Computed values

Al₃Hf [I4/mmm], freestanding [110]-oriented nanowire, 0.48 nm in diameter,, D0₂₂ structure, 6 atoms per repeat, Al₄Hf₂ | r2SCAN (remark: partly reconstructed from the ideal cut; magnetic here, unlike the bulk, perhaps spuriously) | mean relative bond-length change Δd/d0 on relaxing the ideal bulk-truncated structure -1.5 % | largest center-to-center distance between atoms across the nanowire 3.6 Å
Pd₂Al₃ [P3̄m1], freestanding [101̄0]-oriented nanowire, 1.03 nm in diameter,, modeled as a periodic Al₂₂Pd₁₆ cell of 38 atoms | r2SCAN | mean relative bond-length change Δd/d0 on relaxing the ideal bulk-truncated structure -1.2 % | largest center-to-center distance between atoms across the nanowire 9.6 Å